Calculated properties

DD-PBE0 predicts that one H sitting in an O vacancy of amorphous In-Sc oxide having In:Sc = 5:1 (remark: a learned potential made the glass; not checked against measurements; some of its traps are shallow in r2SCAN, and may ionise in a larger cell; leaves out sites that trap nothing; at some sites another trap is over 1 eV lower) has a site-to-site standard deviation of the +1/-1 thermodynamic transition level of 0.35 eV and a site-to-site variation (standard deviation) of the +1/-1 level, after any energetically favorable hop at each charge of 0.10 eV. HSE06 predicts that the P–C complex (P_{Si}–C_{N}) in sinoite (N2OSi2) (charge +1, spin 1/2, about C1 symmetry, nucleus: O with 2 Si at 1.61 to 1.63 Å, 2.79 Å from the atom with the most spin) has an isotropic hyperfine interaction with the oxygen-17 nucleus of -0.57 MHz, an anisotropic part b of the ¹⁷O hyperfine interaction (A∥ = a_iso + 2b) of -2.64 MHz, an eQV_zz/h at the ¹⁷O nucleus of -5.21 MHz, an asymmetry of the EFG tensor of 0.02, a Voronoi atomic spin population ρ of 0.013 electrons and an integrated p spin density inside the atomic PAW sphere of 0.011 electrons.